Task: estimate the r2SCAN+SOC result for ZrPdCu in I4mm, no. 107.
Answer: formation energy -0.51 eV per atom

Task: estimate the DD-PBE0 result for KAgB$_2$O$_4$ in Cm, no. 8.
Answer: calculated band gap 6.68 eV

Q: What does HSEsol give for Sc4S in R-3m?
A: The volume is 22.1 Å³ per atom.

Task: estimate the DFT-HSE06 result for Mg$_2$SiSe$_4$ in I-42m, no. 121.
Answer: formation energy -1.02 eV per atom

Task: estimate the TASK result for cadmium cyanamide in R-3m, no. 166.
Answer: calculated band gap 3.44 eV

Q: What does DFT-PBEsol give for Cd$_3$Hg$_2$Se$_5$ in R3m, no. 160 (remark: without LO-TO splitting)?
A: The highest zone-center phonon frequency is 190 cm⁻¹.

Q: What does DFT-PBEsol give for SrAl$_2$TiO$_6$ in R-3, no. 148 (remark: without LO-TO splitting)?
A: The highest zone-center phonon frequency is 661 cm⁻¹.

Task: estimate the DFT-HSE06 result for Sn$_2$Ge$_3$SeTe$_4$ in R3m, no. 160 (biaxially strained by -0.8% in the (11-20) plane).
Answer: calculated band gap 0.46 eV

Q: What does DFT-PBEsol give for Al$_3$BN$_2$P$_2$ in P3m1, no. 156?
A: The calculated band gap is 0.00 eV.

Task: estimate the BEEF-vdW result for Mo2CuRh in P4/mmm (on the lattice of Mo2IrRh).
Answer: density of states within about 0.2 eV of the Fermi level 1.067 states/eV per atom and mean Fermi velocity 3.385 10⁵ m/s

Task: estimate the PET-MAD-S 1.6 (machine-learned potential) result for Cd$_5$Se$_4$Te in R-3m, no. 166.
Answer: formation energy -0.60 eV per atom

Task: estimate the PET-OMAD-S+D3(BJ) (machine-learned potential) result for Rb$_2$AuAs in Cmcm, no. 63.
Answer: volume 29.0 Å³ per atom

Q: What does DFT (LDA) give for CuAlCOCl$_4$ in P-1, no. 2?
A: The calculated band gap is 3.63 eV.

Task: estimate the DFT-r2SCAN result for Hf$_3$NbPdIn in Pm, no. 6 (remark: doubtful: the cell and its end members may not have kept one structure).
Answer: energy of mixing from Nb4PdIn and Hf4PdIn in the Cmmm structure 51.27 meV/atom

Task: estimate the PET-OMAD-S (machine-learned potential) result for monoclinic indium germanate (biaxially strained by +1% in the (001) plane).
Answer: energy relative to the unstrained cell 1.414 meV/atom and mean in-plane stress, positive in tension 1.722 GPa

Q: What does DFT-r2SCAN give for Tl$_2$Ti$_2$O$_7$ in C2/m, no. 12?
A: The mean electron effective mass is 0.77 electron masses.